Simulation summary

1. Ti<sub>3</sub>PtSi<sub>4</sub> (Pm), uniaxial strain ε = -0.75% along [001]: r2SCAN maximum first-shell bond length around silicon 2.813 angstrom, mean ε<sub>trans</sub> 0.237 %
2. Sr2Si3 (Cmcm), -2.4% biaxial strain in the (001) plane: r2SCAN maximum first-shell bond length around silicon 2.418 angstrom, ε<sub>⊥</sub> (normal to the (001) plane) 1.940 %